DFT results

amorphous SiO$_2$ with 4.1 × 10¹⁴ OH groups/cm², reaction (O)2Al(OiPr)* + H2O → (O)2Al(OH)* + iPrOH (co-reactant's ligand exchange; following O-H* + AlMe2(OiPr) → O-AlMe(OiPr)* + CH4 and then O-H* + O-AlMe(OiPr)* → (O)2Al(OiPr)* + CH4; the grafted Al is bonded to two O, one OH and one Si of the surface), 1.45 nm² cell
functional: HSE06-D3(BJ)//r²SCAN+rVV10
remark: r2SCAN+rVV10 missed its lab check on barriers; one patch of a glass that a learned potential made
ΔE‡ relative to the adsorbed reactants: 0.37 eV
saddle-point energy relative to the reactant asymptote: -0.83 eV
reverse energy barrier from the product state before desorption: 0.66 eV
effective barrier with desorption included (largest climb from any state to a later one along the reaction path): 1.81 eV